MACE-MPA-0 (machine-learned potential) predicts that In2Pd4LaMg [R-3m, no. 166] has a volume of 20.0 Å³ per atom.